DFT results

We ran PBE0-D3(BJ) on the gas-phase reaction Al(N(CH3)2)2(dmap) → Al(CH3N(CH2)CH2CH(CH3)O)(N(CH3)2) + HN(CH3)2 (dmap: 1-dimethylamino-2-propoxide) (remark: the same calculation in ωB97M-V missed its lab check on main-group barriers; the saddle lies below the separated products) and found that its ΔH‡_298 (single step) is 159.3 kJ/mol and its single-step activation entropy at 298 K and 1 bar is -9 J/(mol K).
When the gas-phase reaction BMe2(NiPr2) → BHMe2 + iPrN=CMe2 is calculated with PBE0-D3(BJ) (remark: not checked against measurements), the ΔH^‡(298 K), single step is 201.7 kJ/mol and the single-step entropy of activation, ΔS‡, at 298 K and 1 bar is 0 J/(mol K).
We ran ωB97M-V//PBE0-D3(BJ) on the gas-phase reaction Ge(NiPr2)4 → Ge(NHiPr)(NiPr2)3 + propene (remark: not checked against measurements) and found that its ΔH^‡(298 K), single step is 262.6 kJ/mol, its single-step Gibbs free energy barrier at 298 K and 1 bar is 266 kJ/mol, its single-step Gibbs free energy barrier at 500 K and 1 bar is 268 kJ/mol and its single-step Gibbs free energy barrier at 700 K and 1 bar is 270 kJ/mol.
We ran r2SCAN-D4//ωB97X-D3(BJ) on the homogeneous gas-phase protolytic reaction between Ni(CH₂CHCH₂)₂ and HCl producing Ni(CH₂CHCH₂)Cl and CH₃CHCH₂ (remark: the same calculation in ωB97M-V missed its lab check on activation energies) and found that its activation enthalpy at 298 K relative to the separated reactants on the singlet surface is 9.9 kJ/mol.
We ran PW6B95-D3(BJ)//ωB97X-D3(BJ) on the homogeneous gas reaction in which B(CH₃)₃ and Si₂H₆ swap ligands to yield BH(CH₃)₂ and CH₃SiH₂SiH₃ (remark: not checked against measurements) and found that its activation enthalpy at 298 K relative to the separated reactants on the singlet surface is 101.2 kJ/mol.
When the gas-phase reaction WO2F2 + SiH4 → WO2HF + SiH3F is calculated with r2SCAN-D4//PBE0-D3(BJ) (remark: not checked against measurements), the single-step enthalpy barrier at 298 K from separated reactants is 63.3 kJ/mol.
When the gas-phase reaction Si(OtBu)4 + H2O → Si(OH)(OtBu)3 + tBuOH is calculated with ωB97M-V//PBE0-D3(BJ) (remark: not checked against measurements; the barrier from the reactants' complex may be much higher), the single-step enthalpy barrier at 298 K from separated reactants is 125.3 kJ/mol, the single-step activation free energy from separated reactants at 298 K and 1 bar is 173 kJ/mol, the single-step activation free energy from separated reactants at 500 K and 1 bar is 204 kJ/mol and the single-step activation free energy from separated reactants at 700 K and 1 bar is 235 kJ/mol.
When the gas-phase reaction H2O + Si(CH3)(OSiH3)3 → CH4 + Si(OH)(OSiH3)3 (second reactant: a molecular model of a methyl; surface modeled: a low-k organosilicate) is calculated with r2SCAN-D4//ωB97X-D3(BJ) (remark: not checked against measurements), the activation enthalpy at 298 K relative to the separated reactants on the singlet surface is 152.8 kJ/mol.
When the gas-phase reaction Al(CH3CH(CH3)O)(N(CH3)2)2 → Al(CH3CH(CH2)O)(N(CH3)2) + HN(CH3)2 is calculated with PBE0-D3(BJ) (remark: the same calculation in ωB97M-V missed its lab check on main-group barriers; the saddle lies below the separated products), the ΔH‡_298 (single step) is 146.1 kJ/mol and the single-step activation entropy at 298 K and 1 bar is -22 J/(mol K).
When the gas-phase reaction TaF4(NiPr2) → TaF4(NHiPr) + propene is calculated with ωB97M-V//PBE0-D3(BJ) (remark: not checked against measurements), the ΔH^‡(298 K), single step is 245.7 kJ/mol, the single-step Gibbs free energy barrier at 298 K and 1 bar is 241 kJ/mol, the single-step Gibbs free energy barrier at 500 K and 1 bar is 239 kJ/mol and the single-step Gibbs free energy barrier at 700 K and 1 bar is 237 kJ/mol.
When the gas-phase reaction BH2Br → BBr + H2 is calculated with ωB97M-V//PBE0-D3(BJ) (remark: this method missed its lab check on main-group barriers), the ΔH‡_298 (single step) is 375.4 kJ/mol.
We ran r2SCAN-D4//ωB97X-D3(BJ) on the gas-phase addition WOCl4 + H2O → W(OH)2Cl4 (remark: not checked against measurements) and found that its activation enthalpy at 298 K relative to the separated reactants on the singlet surface is 66.6 kJ/mol.
When the gas-phase metathesis of SiH₃N(CH₃)₂ with Zn(C₂H₅)₂ yielding SiH₂(CH₂CH₃)(N(CH₃)₂) and ZnH(C₂H₅) is calculated with ωB97M-V//ωB97X-D3(BJ) (remark: not checked against measurements), the activation enthalpy at 298 K relative to the separated reactants on the singlet surface is 82.7 kJ/mol.
When the gas-phase reaction Ti(OEt)4 + H2O → Ti(OH)(OEt)3 + EtOH is calculated with ωB97M-V//PBE0-D3(BJ) (remark: not checked against measurements; the barrier from the reactants' complex may be much higher), the single-step enthalpy barrier at 298 K from separated reactants is 8.7 kJ/mol, the single-step activation free energy from separated reactants at 298 K and 1 bar is 61 kJ/mol, the single-step activation free energy from separated reactants at 500 K and 1 bar is 96 kJ/mol and the single-step activation free energy from separated reactants at 700 K and 1 bar is 129 kJ/mol.
When the gas-phase reaction Zn(NEtMe)2 → Zn(NHMe)(NEtMe) + C2H4 is calculated with ωB97M-V//PBE0-D3(BJ) (remark: not checked against measurements), the ΔH^‡(298 K), single step is 267.6 kJ/mol, the single-step Gibbs free energy barrier at 298 K and 1 bar is 267 kJ/mol, the single-step Gibbs free energy barrier at 500 K and 1 bar is 266 kJ/mol and the single-step Gibbs free energy barrier at 700 K and 1 bar is 265 kJ/mol.
We ran CCSD(T)//PBE0-D3(BJ) on the gas-phase reaction InH2(NEt2) → InH + HNEt2 (remark: not checked against measurements) and found that its ΔH^‡(298 K), single step is 183.2 kJ/mol.
When the oxidative addition RhCl(CO)(g) + CH₄(g) → RhH(CH₃)Cl(CO)(g) is calculated with PBE0-D3(BJ)//ωB97X-D3(BJ) (remark: the same calculation in ωB97M-V missed its lab check on activation energies), the activation enthalpy at 298 K relative to the separated reactants on the singlet surface is -1.6 kJ/mol.
When the gas-phase reaction Ga(NEtMe) → GaH + MeN=CHMe is calculated with ωB97M-V//PBE0-D3(BJ) (remark: not checked against measurements; the saddle lies below the separated products), the ΔH^‡(298 K), single step is 135.5 kJ/mol, the single-step Gibbs free energy barrier at 298 K and 1 bar is 134 kJ/mol, the single-step Gibbs free energy barrier at 500 K and 1 bar is 133 kJ/mol and the single-step Gibbs free energy barrier at 700 K and 1 bar is 131 kJ/mol.
We ran PBE0-D3(BJ) on the gas-phase reaction Si(OiPr)4 + H2S → Si(OiPr)3(SH) + iPrOH (remark: not checked against measurements; the barrier from the reactants' complex may be much higher) and found that its single-step enthalpy barrier at 298 K from separated reactants is 109.0 kJ/mol and its activation entropy at 298 K and 1 bar for a single step, relative to separated reactants is -171 J/(mol K).
When the gas-phase reaction Al(CH3CH(CH3)O)I2 → Al(CH3)I2 + CH3CHO is calculated with RPBE//PBE0-D3(BJ) (remark: the same calculation in ωB97M-V missed its lab check on main-group barriers), the ΔH‡_298 (single step) is 133.8 kJ/mol.
When the gas-phase reaction SiH3OCH(CH2N(CH3)2)(CH3) → Hdmap + SiH2 (Hdmap: 1-dimethylamino-2-propanol) is calculated with RPBE//PBE0-D3(BJ) (remark: the same calculation in ωB97M-V missed its lab check on main-group barriers; the saddle lies below the separated products), the ΔH‡_298 (single step) is 237.5 kJ/mol.
We ran r2SCAN-D4//ωB97X-D3(BJ) on the homogeneous gas-phase protolytic reaction between Rh(CH₂CHCH₂)₃ and CH₃OH producing Rh(CH₂CHCH₂)₂(CH₃O) and CH₃CHCH₂ (remark: the same calculation in ωB97M-V missed its lab check on activation energies; the saddle lies below the separated products) and found that its activation enthalpy at 298 K relative to the separated reactants on the singlet surface is 26.1 kJ/mol.
When the gas-phase oxidative addition Rh(C2H4)(acac) + CH3CH2I → Rh(C2H4)(C2H5)(acac)I (acac: acetylacetonate) is calculated with r2SCAN-D4//ωB97X-D3(BJ) (remark: the same calculation in ωB97M-V missed its lab check on activation energies; backside and radical paths weren't searched), the activation enthalpy at 298 K relative to the separated reactants on the singlet surface is -54.5 kJ/mol.
We ran ωB97M(2)//PBE0-D3(BJ) on the gas-phase reaction Ga(OMe)3 + H2S → Ga(OMe)2(SH) + MeOH (remark: not checked against measurements; the reactants first form a complex; the barrier from the reactants' complex may be much higher) and found that its single-step enthalpy barrier at 298 K from separated reactants is -18.0 kJ/mol.
We ran PBE0-D3(BJ) on the gas-phase reaction HfCp2Me2 + NH3 → HfCp2Me(NH2) + CH4 (remark: not checked against measurements; the barrier from the reactants' complex may be much higher) and found that its single-step enthalpy barrier at 298 K from separated reactants is 70.8 kJ/mol and its activation entropy at 298 K and 1 bar for a single step, relative to separated reactants is -159 J/(mol K).
When the gas-phase reaction CH3CH(CH3)NH2 → CH3CHCH2 + NH3 is calculated with ωB97M-V//PBE0-D3(BJ) (remark: this method missed its lab check on main-group barriers), the ΔH‡_298 (single step) is 284.6 kJ/mol.
When the gas-phase reaction SiH3(NsBu2) → SiH2 + HNsBu2 is calculated with PBE0-D3(BJ) (remark: not checked against measurements; the saddle lies below the separated products), the ΔH^‡(298 K), single step is 258.5 kJ/mol and the single-step entropy of activation, ΔS‡, at 298 K and 1 bar is -6 J/(mol K).
We ran r2SCAN-D4//ωB97X-D3(BJ) on the gas-phase oxidative addition Ir(MeCp) + CH3OH → IrH(CH3O)(MeCp) (remark: the same calculation in ωB97M-V missed its lab check on activation energies; strong spin-orbit coupling is left out) and found that its activation enthalpy at 298 K relative to the separated reactants on the singlet surface is -85.1 kJ/mol.
When the gas-phase reaction TiCp2Me2 + H2 → TiCpHMe2 + CpH is calculated with PBE0-D3(BJ) (remark: not checked against measurements), the single-step enthalpy barrier at 298 K from separated reactants is 197.2 kJ/mol and the activation entropy at 298 K and 1 bar for a single step, relative to separated reactants is -89 J/(mol K).
We ran PBE0-D3(BJ) on the gas-phase reaction SnMe(NMe2)3 + NH3 → Sn(NH2)(NMe2)3 + CH4 (remark: not checked against measurements; the barrier from the reactants' complex may be much higher) and found that its single-step enthalpy barrier at 298 K from separated reactants is 151.9 kJ/mol and its activation entropy at 298 K and 1 bar for a single step, relative to separated reactants is -158 J/(mol K).
When the gas-phase reaction Hf(MeCp)2(CH3)2 + cyclo[NHSiH2NHSiH2] → Hf(cyclo[NSiH2NHSiH2])(MeCp)2(CH3) + CH4 (second reactant: a molecular model of a silazane ring of two Si; surface modeled: silicon nitride) is calculated with PW6B95-D3(BJ)//ωB97X-D3(BJ) (remark: not checked against measurements; a structure keeps a stray imaginary mode), the activation enthalpy at 298 K relative to the separated reactants on the singlet surface is 37.1 kJ/mol.
We ran r2SCAN-D4//ωB97X-D3(BJ) on the homogeneous gas reaction in which BCl₃ and SiH₂Cl₂ swap ligands to yield BHCl₂ and SiHCl₃ (remark: not checked against measurements) and found that its activation enthalpy at 298 K relative to the separated reactants on the singlet surface is 83.5 kJ/mol.